r2SCAN gives Sn₂Pb₃Se₄Te (R3m) an electron effective mass m* of 0.17 m_e. Experimentally, unstrained NiB (Cmcm) has a band gap of 0 eV (metallic, no gap). PBEsol predicts that NiB (Cmcm) (+3% shear strain between [010] and [100]) has a theoretical band gap Eg of 0.0 eV.